crystal	symmetry	system	functional	remark	295 K Hall concentration (unsigned, from the mean Hall coefficient) [×10²² cm⁻³]	Hall mobility at 295 K divided by the mean free path in nm [cm² V⁻¹ s⁻¹]
Nb5Pd4P4	#87	relaxed using the r2SCAN functional	r2SCAN + Boltzmann transport with a constant mean free path	this method missed its lab check	2.02	1.33